Ba12Lu5Bi9O42 (barium lutetium bismuth oxide) (C2/m) by r²SCANh => computed energy band gap 0.00 eV
NiZr2O5 (nickel zirconium oxide) (P-1) by r²SCAN+U => computed direct gap E_g^dir 2.96 eV
MgPdV2O6 (magnesium palladium vanadium oxide) (Amm2) by r²SCAN+U (remark: the magnetic order is undecided) => highest magnetic moment on any atom 0.74 μ_B, net magnetization 0.16 T, energy advantage of parallel spin alignment over the best alternative arrangement 0.0 meV per magnetic atom
NaZnAsO4 (P63), (0001) surface by r2SCAN meta-GGA => γ_surf 0.56 J/m²